Formula	Case	Theory	Nearest-neighbor distance from adsorbate Rh to surface Rh [angstrom]	Shortest C–Rh bond length between adsorbate and surface [angstrom]	d_max(Rh-C) within the adsorbate [angstrom]	d_max(C-O) within the adsorbate [angstrom]	d_max(Rh-O) within the adsorbate [angstrom]	Largest C-C bond length inside the adsorbate [angstrom]
Rh(hfac)(CO)2 adsorbed on Rh(111) precovered with 5.7 CO per nm²	1.57 nm² cell, hfac: hexafluoroacetylacetonate	rev-vdW-DF2	2.47	2.00	2.02	1.34	2.12	1.54